DFT results

amorphous SiO2 surface with an OH density of 4.1 nm⁻², reaction O-[C6H15Si]* + HfCl4 → O-HfCl3* + [C6H15Si]Cl at a full inhibitor layer of (tert-butyl)(dimethylamino)dimethylsilane (bound by SiMe2(tBu)(NMe2) + H* → SiC6H15* + C2H7N; 2.1 per nm²), less one molecule per cell,, lateral cell area 1.45 nm², under 10 Pa of gas by transition-state theory on rev-vdW-DF2//r2SCAN+rVV10 (remark: not checked against measurements; one patch of a glass that a learned potential made; the slab has a lower form; with estimated vibrations) → log10 of the first-order rate constant for reaction of the adsorbed species, in s⁻¹, at 250 °C -6.6
amorphous Al2O3 surface with an OH density of 7.2 nm⁻², reaction SiH3Cl → SiH3* + Cl* (with one of the surface's OH pulled off it and onto the Si in the product's settled form, so that the unit has no bond to the surface), lateral cell area 1.11 nm², under 10 Pa of gas by transition-state theory on HSE06-D3(BJ)//r2SCAN+rVV10 (remark: r2SCAN+rVV10 missed its lab check on sticking probabilities; a lower path may exist; includes a surface proton's move; one patch of a glass that a learned potential made; the slab has a lower form; with estimated vibrations) → log10 of the first-order rate constant for reaction of the adsorbed species, in s⁻¹, at 250 °C 0.1